First-principles data

HSE06 on r2SCAN geometries predicts that an O atom (bonded to 1 In, 1 Ga and 1 Zn at 1.86 to 2.09 Å) in amorphous InGaZnO4 (cooled at 3 K/ps) (defect-free, quenched sample 1) (remark: such values missed their lab check; a learned potential made the glass) has a quadrupole coupling C_Q of ¹⁷O of 5.15 MHz.

r2SCAN on r2SCAN+rVV10 geometries predicts that a C atom (in C2H6Ga; bonded to 3 H and Ga; one of 2 alike) of reacted GaMe3 (split into C2H6Ga (on Ni) and CH3 (on Al and Ni)) on bare NiAl(110) surface (coverage = 1.08/nm2) (remark: other products may be lower) has a Bader charge of C (ground state) of -0.35 e, a Bader charge of C (with the core hole, counting its charge) of -1.20 e and an adsorbate's gain of Bader electrons with the core hole (which overstates the charge transfer) of 0.60.

rev-vdW-DF2 gives an ordered monolayer of the phosphonic acid C12H11O3P (R-PO(OH)2 → RPO3H* + H*, R = biphenyl-4-yl, H* on a surface anion) on bare monoclinic HfO2(-111) (remark: this kind of calculation missed its lab check; at one density or more, a proton has passed between the heads, so the equation gives their average form) a packing density with the lowest energy per molecule (out of 2.29 and 4.58) of 2.29 molecules/nm².

transition-state theory on r2SCAN+rVV10 gives the reaction Si-O + HBr → Si-Br + H-O of one molecule with one Si-O bond in amorphous porous organosilicate (SiCOH) with a 2:3 molar ratio of methyl groups to silicon (Si27C18O45H54 structural model) (a single 1.64 Å bond, picked for its low TS energy, between the attacked Si (bound to 3 O, 1 C) and the leaving O (bound to 2 Si, bond angle 133°)) (remark: not checked against measurements; the glass is a bond-switching model; may be several orders of magnitude too high; rough, as the saddle's unstable mode wasn't resolved; no tunnelling or back reaction) a log10 of the rate constant in s⁻¹ (once the molecule is beside the bond, 25 °C) of -10.6 and a log10 of the rate per bond in s⁻¹ (in equilibrium with the gas at 1 bar, 25 °C) of -11.5.

optB88-vdW on rev-vdW-DF2 geometries gives an ordered monolayer of the phosphonic acid C12H27O3P (R-PO(OH)2 → RPO3H* + ½ H2, R = dodecyl) on bare Rh(111) substrate (4.6 × 10¹⁴ molecules/cm², 2 per cell) (remark: not checked against measurements; noisy by about 0.05 eV) a work function of the uncoated surface of 5.47 eV.

rev-vdW-DF2 gives TiF3 adsorbed on Al-terminated γ-TiAl(110) (remark: this method missed its lab check on binding energies) a harmonic free energy of adsorption at 10 Pa (200 °C) of -1.26 eV, a harmonic free energy of adsorption at 10 Pa (300 °C) of -0.98 eV and a harmonic free energy of adsorption at 10 Pa (400 °C) of -0.70 eV.

HSE06-D3(BJ)//r2SCAN+rVV10 gives the reaction SiH3Me → SiH2Me* + H* (SiH3Me = methylsilane) on amorphous Al2O3 film surface with an areal OH density of 7.2/nm² (A = 1.11 nm² per cell) (remark: not checked against measurements; one patch of a glass that a learned potential made; the slab has a lower form) a reaction energy (from the separated reactants to the adsorbed products) of 0.28 eV.

LAK gives a stack of monoclinic HfO2(001) between TaC(001) electrodes (interface 1) (remark: one small model of the interface; the same calculation in HSE06 failed its lab check) an electron barrier from the Fermi level to the oxide's CBM of 0.63 eV.

r2SCAN meta-GGA gives Cl interstitial in amorphous In-Ga-O (In:Ga = 1:5) (site-averaged, Fermi level at the conduction band minimum (n-type limit), ½Cl2 reference) (remark: a learned potential made the glass; not checked against measurements) a formation energy (charge -1) of -0.81 eV.

DFT (PBEsol) predicts that LaRhIn2 [Cmcm, orthorhombic] (r2SCAN-optimized geometry with lattice parameters a < c < b) has a ballistic conductance per area (across the (001) plane) of 0.411 ×10¹⁵ S/m², a ballistic conductance per area (across the (100) plane) of 0.358 ×10¹⁵ S/m², a ballistic conductance per area (across the (010) plane) of 0.352 ×10¹⁵ S/m², a ballistic conductance per area (across the (110) plane) of 0.372 ×10¹⁵ S/m², a ballistic conductance per area (across the (101) plane) of 0.379 ×10¹⁵ S/m² and a ballistic conductance per area (across the (011) plane) of 0.409 ×10¹⁵ S/m².

r2SCAN on r2SCAN+rVV10 geometries gives a C atom (in a molecule with no bond to the surface; bonded to H, 2 C and Co; one of 5 alike) of intact adsorbed CoCp(CO)2 on (101) face of alpha-cristobalite SiO2 carrying 4.9 hydroxyls per square nanometre as single silanols (coverage = 0.61/nm2) a Bader charge of C (ground state) of -0.07 e, a Bader charge of C (with the core hole, counting its charge) of -1.22 e, an adsorbate's gain of Bader electrons with the core hole (which overstates the charge transfer) of 0.06 and a range of the initial-state C 1s shifts over the like atoms (highest less lowest) of 0.31 eV.

optB88-vdW//r2SCAN+rVV10 predicts that the reaction Ru(EtCp)(dmpd) → C14H19Ru* + H* (by C-H scission; Ru(EtCp)(dmpd) = (2,4-dimethylpentadienyl)(ethylcyclopentadienyl)ruthenium) on clean ruthenium (0001) surface (A = 1.01 nm² per cell) (remark: r2SCAN+rVV10 missed its lab check on barriers; a lower path may exist; crowded by its periodic images; the adsorbed molecule has a nearly broken bond) has an activation barrier (from the adsorbed state) of 1.47 eV.

PBE0-D3(BJ)//ωB97X-D3(BJ) predicts that the gas-phase protolysis Ru(CH3)Cp(CO)2 + CH3OH → Ru(CH3O)Cp(CO)2 + CH4 (remark: the same calculation in ωB97M-V missed its lab check on activation energies) has an activation enthalpy at 298 K (from separated reactants, singlet path) of 196.6 kJ/mol.

PBEsol on r2SCAN geometries gives the recoil ejection of SiF from the surface of Si(111), with one H on each top Si atom, then modified (H replaced by F: 2.6 per nm²) (kick along the outward normal to the group SiF as a whole, which has 3 Si-Si bonds to the surface and whose Si lies 1.62 Å below the highest atom, 1.15 nm² cell at 0 K) (remark: the same calculation in r2SCAN missed its lab check on differences between elements' cohesive energies) a frozen-atom removal energy (to take neutral SiF far away with every atom frozen) of 6.09 eV.

HSE06 on r2SCAN+rVV10 geometries gives the Si-on-Hf substitutional defect at a head-to-tail 90° domain wall parallel to (011) in polar o-phase (Pca21) Hf0.5Zr0.5O2 (a twin that exchanges b and c, by the operation (a,c,b), cations ordered in planes that alternate along a, charge 0, defect at (0, 0, 0) of the non-polar parent's cell, one defect per 75 Å² of wall) (remark: not checked against measurements) a size of its energy difference between the two domains of 0.002 eV.

RPBE on rescaled rev-vdW-DF2 geometries predicts that subsurface hydrogen occupying an interstitial position in Al-terminated RuAl(100) (H coverage of 1.4 atoms/nm², most favorable site 2.15 to 4.3 Å beneath the surface) (remark: the same calculation in rev-vdW-DF2 missed its lab check on pure metals) has an absorption energy (H taken from gaseous ½ H2, negative if exothermic) of 0.53 eV and an energy relative to H on the surface of 0.68 eV.